Compound; Space group; System; Theory; Remark; Result
CaRh2O6; P-31m; v_Rh[0] center, 27-atom cell; HSEsol; -; "total spin magnetic moment of the cell 15 Bohr magnetons; max. atomic spin moment m_s 1.189 Bohr magnetons"
TiTa2Nb2; C2/m; (100) surface, 13.4 Å film; SG4; doubtful: it includes the strain energy of another functional's geometry; surface energy σ 2.95 J/m^2